{"formula": "Si2N2O", "case": "N PKA, Si2N2O-type structure (a > b > c), 3 Si neighbours, 200 atoms, 0 K, knock-on launched ≈3° from [100], 59° off the nearest bonded-neighbour direction, 1.1 Å impact parameter with the O atom 2.5 Å ahead, single 18.8 eV recoil", "xc": "r2SCAN molecular dynamics", "time of the highest potential energy [fs]": 70.0, "distance of the struck atom from its site (at the highest potential energy) [Å]": 4.68, "closest N-N approach in the cell [Å]": 1.43, "closest N-O approach in the cell [Å]": 1.77, "closest N-Si approach in the cell [Å]": 1.53, "closest O-O approach in the cell [Å]": 2.84}
{"formula": "monoclinic Ga2O3", "case": "Cl at the O position complexed with Fe at the Ga position (Cl(O)–Fe(Ga)), spin-5/2 center with net charge +1 and roughly C1 symmetry, on the oxygen site surrounded by 3 Ga at 1.91 Å on average and the gallium site surrounded by 6 O at 2.00 Å on average", "xc": "HSE06", "net spin on all the Cl atoms [electrons]": 0.06, "net spin on all the Fe atoms [electrons]": 4.28, "net spin on all the Ga atoms [electrons]": 0.03, "net spin on all the O atoms [electrons]": 0.63}
{"formula": "fluorinated (-111)-oriented slab of monoclinic ZrO2 with 18.0 × 10¹⁴ fluorine atoms per cm²", "case": "reaction Zr(SCH3)4* → Zr vacancy + Zr(SCH3)4(g) at a top Zr atom (originally bonded to 6 F; already out on the surface, 6.4 Å from its lattice site), 1.33 nm² supercell with the surface rebuilt", "xc": "HSE06-D3(BJ)//r2SCAN+rVV10", "remark": "not checked against measurements; a state may be metastable; includes a rearrangement of the surface; the surface has many rebuilt forms, and lower ones may exist; the surface is metastable, as it has a lower form", "desorption energy of the etch product [eV]": 4.04}
{"formula": "α-cristobalite SiO2(101) surface with 4.9 single silanol groups/nm²", "case": "reaction Al-O-H* + Sn(NMe2)4 → Al-O-Sn(NMe2)3* + HNMe2 (next cycle's ligand exchange; following O-H* + AlMe3 → O-AlMe2* + CH4 and then O-AlMe2* + H2O → O-AlMe(OH)* + CH4 and then O-AlMe(OH)* + H2O → O-Al(OH)2* + CH4; the grafted Al is bonded to one O and one OH of the surface), calculated in a cell of 1.63 square nanometers", "xc": "HSE06-D3(BJ)//r2SCAN+rVV10", "remark": "the starting surface has a lower form", "calculated gap of the thin slab with its surface states (before the step) [eV]": 7.22, "highest occupied level of the slab (before the step, relative to vacuum) [eV]": -8.48, "lowest unoccupied level of the slab (before the step, relative to vacuum) [eV]": -1.26, "calculated gap of the thin slab with its surface states (at the transition state) [eV]": 4.44, "calculated gap of the thin slab with its surface states (after the step, with any gaseous product gone) [eV]": 4.47, "highest occupied level of the slab (after the step, with any gaseous product gone, relative to vacuum) [eV]": -6.14}
{"formula": "SiO2 on the polar faces of GaN", "case": "O atom (bonded to 1 Si at 1.59 Å and 1 Ga at 1.81 Å with an angle of 125°; 4.3 Å from the defect's centre; 1.0 Å into the amorphous SiO2 from the interface at the Ga face (0001) of GaN) at an N vacancy with added O (charge -1; 1.4 Å into the GaN from the interface at the Ga face (0001) of GaN) in a stack", "xc": "PBEsol ΔSCF on HSE06 geometries", "remark": "atoms' shifts narrowly missed their lab check; one small model of the interface", "core-level O 1s binding-energy shift (relative to the same atom without the defect) [eV]": -1.33, "initial-state part of the O 1s shift (relative to the same atom without the defect) [eV]": -1.60, "final-state (screening) part of the O 1s shift (relative to the same atom without the defect) [eV]": 0.27}
{"formula": "amorphous indium gallium zinc oxide with an atomic ratio of In:Ga:Zn = 1:3:6", "case": "Ga atom (bonded to 5 O; 2.38 Å from the defect) at interstitial H (charge +1; as a hydroxyl; nearest metals Ga at 2.4 Å, Zn at 2.6 Å, Zn at 2.6 Å, Ga at 2.8 Å and Zn at 3.1 Å)", "xc": "LAK on r2SCAN geometries", "remark": "such values missed their lab check; a learned potential made the glass", "quadrupole coupling C_Q of ⁷¹Ga [MHz]": 8.4}
{"formula": "diamond cubic Si", "case": "F at an interstitial site complexed with O at an interstitial site (F(i)–O(i)), total magnetic moment 1 μB for q = 0 and 0 μB for q = -1, metastable configuration at q = 0", "xc": "HSE06", "remark": "one charge is never the lowest (negative U)", "mass-weighted displacement ΔQ between the charge states (0/-1) [amu^½ Å]": 2.00, "largest displacement of an atom between the charge states (0/-1) [Å]": 0.22}
{"formula": "rhombohedral BaTiO3", "case": "Ru at the Ba position (Ru(Ba))", "xc": "HSE06", "remark": "less sure for a partly filled d or f shell; the host's gap is unsure", "transition level above valence band (+4/+2) [eV]": 1.63, "transition level below conduction band (+4/+2) [eV]": 2.53, "transition level above valence band (+2/+1) [eV]": 1.92, "transition level below conduction band (+2/+1) [eV]": 2.24, "transition level above valence band (+1/0) [eV]": 2.67, "transition level below conduction band (+1/0) [eV]": 1.49}
{"formula": "uncovered, distorted (100) face of TaN in its cubic phase", "case": "C atom (bonded to 3 H and C) of intact adsorbed Pt(MeCp)Me3, coverage 0.65 × 10¹⁴ cm⁻²", "xc": "PBEsol ΔSCF on r2SCAN+rVV10 geometries", "remark": "not checked against measurements; the thin slab distorts; the surface is metastable, as it has a lower form; partly dissociated, with a bond stretched by over 18%; the slab is probably too thin, so it may be 0.4 eV off; the hole is probably overscreened in this small cell", "core-level C 1s binding-energy shift (relative to C bonded to 3 H and C in gaseous Pt(MeCp)Me3, after adding the adsorbate-free surface's work function) [eV]": -1.65}
{"formula": "the reaction Si3H8* → SiH3SiH2SiH2* + H* on Si-terminated TaSi2(10-12) precovered with 11.8 Si per nm²", "case": "1.53 nm² cell", "xc": "r2SCAN+rVV10//rev-vdW-DF2", "remark": "not checked against measurements", "reaction energy (each species adsorbed separately) [eV]": -1.44}
{"formula": "the gas-phase dissociative ionization e⁻ + Mg(OH)(Me-amd) → Mg(Me-amd)⁺ + OH + 2 e⁻", "case": "Me-amd: N,N'-dimethylacetamidinato", "xc": "r2SCAN-D4//ωB97X-D3(BJ)", "remark": "not checked against measurements", "thermochemical threshold energy at 0 K [eV]": 10.59}
{"formula": "a-SiO2 on a-InGaZnO4 (model 2)", "case": "O atom (bonded to 1 Ga at 1.97 Å, 2 Zn at 1.99 to 2.04 Å and 1 In at 2.36 Å; 2.9 Å from the defect's centre; 3.3 Å into the amorphous InGaZnO4 from the interface) at Cu on Ga's site with added H (charge -1; 3.7 Å into the amorphous InGaZnO4 from the interface) in a stack", "xc": "r2SCAN ΔSCF on HSE06 geometries", "remark": "atoms' shifts narrowly missed their lab check; one small model of the interface; includes a wider rearrangement of the stack; a lower structure may be missing", "core-level O 1s binding-energy shift (relative to the same atom without the defect) [eV]": 0.22}